DFT results

According to r²SCAN, the Σ = 25 (710) symmetric tilt boundary with a [001] tilt axis in fcc Al (remark: not checked against measurements) has a work of separation of 1.64 J/m².
According to RPBE, the hcp Ru(0001) / 7.1 N atoms per nm² / fcc Rh(111) junction (listed bottom to top, strain ≤ 0.3%, close-packed rows parallel) (remark: the same calculation in r2SCAN missed its lab check; an idealized interface) has a work of separation (at the weakest cut) of 2.05 J/m².
According to GGA-PBEsol, a Σ33 (225) symmetric [1-10] tilt grain boundary in fcc rhodium (remark: not checked against measurements; a lower structure may exist; the work of separation may be too high; may not be converged) has a work of separation of 4.65 J/m².
According to r²SCAN, the Σ5 (11 7 0)/(13 1 0)[001] asymmetric tilt grain boundary in bcc Mo (remark: not checked against measurements) has a work of separation of 4.71 J/m².
According to RPBE, a (43-71) twin in hexagonal close-packed ruthenium (remark: not checked against measurements) has a work of separation of 4.59 J/m².
At the GGA-PBEsol level, the Σ43 (556)[1-10] symmetric tilt grain boundary in bcc W (remark: not checked against measurements) shows a work of separation of 5.33 J/m².
According to r²SCAN, the (433) twin boundary in C11b MoSi2 (remark: not checked against measurements) has a work of separation of 3.08 J/m².
At the RPBE level, asymmetric Σ3 (771)/(113) tilt boundary about [1-10] in face-centred cubic iridium (remark: not checked against measurements) shows a work of separation of 4.25 J/m².